Simulation summary

At the r2SCAN meta-GGA level, Mg2Si5N8 (space group Cc) shows a net spin moment of 0.00 Bohr magnetons per atom.